Computed values

## the reaction MoCl4(g) + 2 HCOOH(g) → Mo(s) + 2 CO2(g) + 4 HCl(g)
CCSD(T) with measured sublimation enthalpies results
reaction enthalpy at 298 K: -0.90 eV

## reaction 1/2 [RuCl2(CO)3]2(g) + 1/2 Si2H6(g) → Ru(s) + SiCl2(g) + 3 CO(g) + 3/2 H2(g)
ωB97M-V with measured sublimation enthalpies results
remark: this method missed its lab check
reaction enthalpy at 298 K: 1.51 eV